Calculated properties

Ta4Se3S5 in Cm was studied in r2SCAN (remark: doubtful: it includes the strain energy of another functional's geometry), where its energy of mixing ΔE_mix (reference states: TaSe2 and TaS2, both in space group R-3m) equals -0.014 meV/atom.